H on O's site in amorphous SnO2 (mean over sites, Fermi level at the valence band's top, against H2 molecules and O2 molecules) was studied in DFT-HSE06 (remark: this method failed its lab check; a learned potential made the glass), where its formation energy in charge state +1 equals 0.00 eV. The Mo_{Al} defect in a-Al₅₀N₅₀ (⟨…⟩ over sites) was studied in DFT-HSE06 (remark: this method failed its lab check in oxides; a learned potential made the glass), where its effective U for charge state +2 equals 0.85 eV, its effective U for charge state +1 equals 1.04 eV and its effective U for charge state 0 equals 0.64 eV. Within r2SCAN+rVV10, a-Ge₃₀Te₂₈Se₄₂ (remark: a learned potential made the glass) is found to have an average Born effective charge of Ge of 2.31 e, an average Born effective charge of Se of -1.40 e and an average Born effective charge of Te of -0.38 e. Within DFT-r2SCAN, amorphous 51.5Al₂O₃·25.8HfO₂·22.7SiO₂ (remark: a learned potential made the glass) is found to have a dielectric constant κ (static) of 9.411. Within r2SCAN+rVV10, amorphous 53.8Al₂O₃·46.2MgO (remark: a learned potential made the glass) is found to have an average Born effective charge of Al of 2.66 e, an average Born effective charge of Mg of 2.01 e and an average Born effective charge of O of -1.83 e. amorphous As22Se61Te17 was studied in r2SCAN+rVV10 (remark: a learned potential made the glass; this method failed its lab check; its conductivities tend to be low), where its Allen–Feldman thermal conductivity κ_AF at room temperature equals 0.139 W m⁻¹ K⁻¹ and its D_th at room temperature equals 0.107 mm²/s. Within r2SCAN+rVV10, amorphous 28.1In₂O₃·56.1SnO₂·15.8Ga₂O₃ (remark: a learned potential made the glass) is found to have a minimum thermal conductivity at room temperature (Cahill-Pohl model) of 0.94 W m⁻¹ K⁻¹, a high-temperature limit of the Cahill-Pohl minimum thermal conductivity of 1.1 W m⁻¹ K⁻¹, a speed of sound (longitudinal) of 5.17 km s⁻¹ and a transverse elastic wave velocity of 2.56 km s⁻¹. Within DFT-r2SCAN, amorphous 46Nb₂O₅·32.1ZrO₂·14.6TiO₂·7.3SiO₂ (remark: a learned potential made the glass) is found to have a dielectric constant κ (static) of 21.077. amorphous 37.9Al₂O₃·62.1HfO₂ was studied in r2SCAN+rVV10 (remark: a learned potential made the glass), where its mass density equals 6.491 g/cm³, its Young's modulus of elasticity equals 156.355 GPa, its average cation coordination equals 5.450, its mean bond length equals 1.966 Å and its ΔE_form equals -3.461 eV per atom. amorphous Hf71Ta29 oxide was studied in r2SCAN+rVV10 (remark: a learned potential made the glass), where its harmonic phonon specific heat at 100 K equals 0.117 J g⁻¹ K⁻¹, its harmonic phonon specific heat at 150 K equals 0.173 J g⁻¹ K⁻¹, its harmonic phonon specific heat at 200 K equals 0.217 J g⁻¹ K⁻¹, its harmonic phonon specific heat at 250 K equals 0.251 J g⁻¹ K⁻¹, its harmonic phonon specific heat at room temperature equals 0.275 J g⁻¹ K⁻¹ and its harmonic phonon specific heat at 400 K equals 0.307 J g⁻¹ K⁻¹. Within r2SCAN with HSE06's shift, amorphous As45Ge25Se30 (remark: a learned potential made the glass) is found to have a refractive index at 1550 nm of 3.588. Within r2SCAN with HSE06's shift, amorphous 44.9Ta₂O₅·24.6HfO₂·15.9GeO₂·14.5SiO₂ (remark: a learned potential made the glass) is found to have a computed Tauc-plot optical bandgap of 4.881 eV and a refractive index at 633 nm of 1.977.